First-principles data

Formula  Space group  System  Theory  Remark  Result
CdGaAsSe  R3m  -  PET-OMat-S (machine-learned potential)  without LO-TO splitting  maximum zone-center phonon frequency (no LO-TO splitting) 231 cm⁻¹
CaFe2Si2  I4/mmm  ε_[100] = -2%, uniaxial  HSE12  -  net spin moment 1.20 μ_B/atom